(111) surface of aluminum, initially bare, with 4.8 oxygen atoms added per square nanometer, recoil ejection of O from the surface, 9.763 eV O recoil perpendicular to and away from the surface, site 0.01 Å below the outermost atom, 3 O–Al surface bonds, cell area 0.83 nm², 0 K, one run by r2SCAN molecular dynamics => atomic-sphere-projected spin magnetic moment of the oxygen at 5.07 fs into the trajectory 0.00 μB, atomic-sphere-projected spin magnetic moment of the oxygen at 10.79 fs into the trajectory 0.00 μB, atomic-sphere-projected spin magnetic moment of the oxygen at 16.62 fs into the trajectory 0.66 μB, atomic-sphere-projected spin magnetic moment of the oxygen at 25.4 fs into the trajectory 0.98 μB, atomic-sphere-projected spin magnetic moment of the oxygen at 36 fs into the trajectory 1.15 μB, atomic-sphere-projected spin magnetic moment of the oxygen at 46.19 fs into the trajectory 1.22 μB
rearranged form of fluorinated wurtzite ZnO(10-10), with F, recoil ejection of O from the surface, O recoil of 7.681 eV, one trajectory, polar 25° from the outward normal, azimuth random among open directions, O 1.73 Å below the topmost atom with 3 bonds to surface Zn atoms, 1.34 nm² cell, 0 K by r2SCAN molecular dynamics => atomic-sphere-projected spin magnetic moment of the oxygen at 6.72 fs into the trajectory 0.00 μB, atomic-sphere-projected spin magnetic moment of the oxygen at 13.41 fs into the trajectory 0.00 μB, atomic-sphere-projected spin magnetic moment of the oxygen at 22.23 fs into the trajectory 0.55 μB, atomic-sphere-projected spin magnetic moment of the oxygen at 35.85 fs into the trajectory 1.32 μB, atomic-sphere-projected spin magnetic moment of the oxygen at 55.68 fs into the trajectory 1.50 μB, atomic-sphere-projected spin magnetic moment of the oxygen at 81.44 fs into the trajectory 1.56 μB